TiW3Si2 [P4mm] was studied in r2SCAN meta-GGA, where its magnetization M equals 0.0 μB/atom.